| compound | space group | case | functional | remark | result |
|---|---|---|---|---|---|
| orthorhombic Lu₂Cr₂WO₁₂ (lutetium chromium tungsten oxide) | Fddd | - | DFT (r2SCAN) | - | net magnetic moment μ 0.00 Bohr magnetons per atom |
| orthorhombic Sc-Ni-In compound ScNiIn | Pmma | (001) face, NM calculation | DFT (r2SCAN) | - | E_vac − E_F 4.35 eV |
| cubic Cu₆InO₈ (copper indium oxide) | Fm3̄m | - | DFT (r2SCAN) | - | site magnetic moment (max.) 0.54 μB; volume magnetization μ_0M 0.05 T; abs((N_↑ − N_↓)/(N_↑ + N_↓)) at E_F 5 %; E(lowest non-FM order) − E(FM) -44 meV per magnetic atom |
| trigonal AgPH₂ | P3₁21 | - | hybrid DFT (HSE06) | - | calculated direct band gap 3.71 eV |
| tetragonal Fe-Ga compound FeGa | P4/mmm | - | DFT (r2SCAN) | - | density ρ 8.10 g/cm³; energy above the convex hull of competing phases 17 meV/atom; E_coh 3.85 eV per atom; DOS at E_F 0.21 per eV per atom |
| hexagonal Be₂AlCN | P6₃cm | - | DFT (r2SCAN) | - | calculated bandgap 2.78 eV |
| orthorhombic Mg₇Zn₈AlOF₃₁ | Cmm2 | - | hybrid DFT (HSE06) | - | calculated direct band gap 5.50 eV |
| triclinic RbY₃In₂Se₆ (rubidium yttrium indium selenide) | P1̄ | - | r2SCAN+rVV10 | - | density ρ 5.01 g/cm³; E_coh 4.63 eV per atom |
| Hf3Au2N2 | R-3m | - | DFT (r2SCAN) | - | volume per atom 15.1 Å3/atom |
| monoclinic Ba-Rh-Pd compound Ba₂RhPd | Cm | (112) face | DFT (r2SCAN) | - | surface energy 0.61 J/m² |
| Rb2MgZn2Si2H10 | P-1 | (1-10) surface | DFT (r2SCAN) | - | surface energy 0.25 J/m² |
| triclinic AuSc₁₇Ga₆O₃₆ (gold scandium gallium oxide) | P1 | - | hybrid DFT (HSE06) | - | volume per atom 11.4 Å3/atom |
| triclinic KAlAs₂S₅ | P1 | Ge at the As position | r2SCAN, against HSE06's band edges | - | acceptor ionisation energy (E_A − E_V) 1.37 eV; depth ΔE of the deepest defect level from the closer of E_c and E_v 1.24 eV |
| Pd8Au7In3 | Cmmm | (100) surface | DFT (r2SCAN) | on (100), next to Au | r2SCAN activation energy for H₂ dissociation from the gas phase 0.67 eV; dissociative chemisorption energy of H₂ with fragments on neighbouring sites at the r²SCAN level 0.15 eV; E_TS for H₂ dissociation in r2SCAN 0.67 eV |
| rhombohedral Ni-Cu-Al compound Ni₂Cu₃Al₃ | R3̄m | (011̄8) face | DFT (r2SCAN) | on (01−18), next to Cu and Ni | dissociative chemisorption energy of H₂ with fragments on neighbouring sites at the r²SCAN level -0.69 eV |
| GdAlTiO5 | P-1 | - | r2SCAN+U | the magnetic order is undecided | site magnetic moment (max.) 6.86 μB; volume magnetization μ_0M 0.00 T; E(lowest non-FM order) − E(FM) 0.0 meV per magnetic atom |
| Tl2ZnB2O5 | P1 | - | DFT (r2SCAN) | - | ΔE_f -1.87 eV per atom |
| rhombohedral zinc orthotitanate | R3̄ | - | r2SCAN+rVV10, averaged at 300 K | - | mean hole effective mass m_h* 4.11 mₑ |
| orthorhombic Ba₇Ag₈C₃₂ (barium silver carbide) | Pmmm | - | r2SCAN+rVV10 | - | ⟨γ⟩_Wulff 0.76 J/m²; relative area of the most exposed facet family in the Wulff construction 69 %; particle flatness (Wulff model) 4.81; elongation of the equilibrium morphology 1.12; Wulff crystal sphericity 0.62; energy of formation for a particle 5 nanometres in size 0.030 eV per atom |
| hexagonal dinickel germanide | P6₃/mmc | (0001) face | DFT (r2SCAN) | on (0001), with the saddle 0.64 eV below the gas | r2SCAN activation energy for H₂S dissociation from the gas phase 0.00 eV |
| cubic La-Ni-Sn compound La₂NiSn₆ | Fm3̄m | - | DFT (r2SCAN) | - | volume per atom 25.7 Å3/atom |
| triclinic Cd₁₅SnGe₁₆N₃₂ | P1 | NM calculation | r2SCANh | - | density ρ 6.76 g/cm³ |
| Fe8CuGa | P4/mmm | - | DFT (r2SCAN) | - | volume per atom 12.0 Å3/atom |
| orthorhombic NaSr₄GaAs₂Te₃ | Cccm | - | r2SCAN+rVV10 | - | G-modulus 23 GPa; Young modulus 58 GPa |
| orthorhombic InAl₂AsP₂ | Cmc2₁ | - | r2SCAN+rVV10 | - | volume per atom 22.7 Å3/atom |
| tetragonal Cs₂MgI₂Cl₂ | I4/mmm | - | r2SCAN+rVV10 | - | density ρ 4.04 g/cm³; E_coh 3.24 eV per atom |
| monoclinic Ba-Cu-Ag compound Ba₄Cu₅Ag | P2₁/m | - | DFT (r2SCAN) | - | G-modulus 13 GPa; Young modulus 33 GPa |
| orthorhombic Y-Pd-Cu-Au compound YPd₄Cu₆Au₂ | Immm | - | DFT (r2SCAN) | - | volume per atom 14.6 Å3/atom |
| K3NaLa4O8 | Pmm2 | - | DFT (r2SCAN) | - | net magnetic moment μ 0.00 Bohr magnetons per atom |
| C54 titanium digermanide | Fddd | H in an interstitial position | r2SCAN+rVV10 | sensitive to the k-mesh | single-atom hydrogen binding energy in the host -0.59 eV |
| Sc16Pt7Ge8 | Pm | - | DFT (r2SCAN) | the magnetic order is undecided | site magnetic moment (max.) 0.17 μB; abs((N_↑ − N_↓)/(N_↑ + N_↓)) at E_F 17 %; E(lowest non-FM order) − E(FM) 0.0 meV per magnetic atom |
| TaNb2O6 | P42/mnm | (110) surface | DFT-PBEsol | - | surface energy 1.10 J/m² |